First-principles data

LAK run on HfTi2Ni2Si3 (hafnium titanium nickel silicide) (Pm) finished: theoretical band gap = 0.0 eV